| formula | symmetry | theory | result |
|---|---|---|---|
| Ba24In15BiP32 | P1 | HSEsol | theoretical fundamental gap including spin–orbit effects 1.09 eV; crystallographic density Dx 4.87 g/cm³ |
| K4Ba4Bi4HfSn3O24 | I-42m | hybrid DFT (HSE06) | theoretical fundamental gap including spin–orbit effects 0.78 eV |